Computed values

* zinc-blende CdS (F-43m), (110) surface, 6.2 Å film: DFT-LDA (remark: doubtful: it includes the strain energy of another functional's geometry) γ_surf 0.56 J m-2
* YLuTa2O8 (P2): SevenNet-l3i5 (machine-learned potential) formation enthalpy -3.27 eV per atom
* Mg4H2O5 (P-3m1), ultrathin sheet, thickness of 2 layers: PBE+D3(BJ) geometric thickness (center to center of the outermost atoms) 23.25 Å, mean layer spacing 11.92 Å
* WMoN2 (P-6m2), neutral point defect W_{Mo}, 36-site supercell, all Δμ = 0 relative to the elemental phases: GGA-PBEsol formation enthalpy 0.51 eV